Calculated properties

| Crystal | Symmetry | Method | Electric field gradient V$_{zz}$ at K [×10²¹ V/m²] | EFG asymmetry (K) | Unsigned quadrupole coupling constant (QCC) of K [MHz] | Frequency of the uppermost K NQR line [MHz] | Electric field gradient V$_{zz}$ at Si [×10²¹ V/m²] | EFG asymmetry (Si) |
|---|---|---|---|---|---|---|---|---|
| KSiSe$_3$ | P-1 | r2SCAN+rVV10 | 0.91 | 0.32 | 1.32 | 0.673 | -3.06 | 0.36 |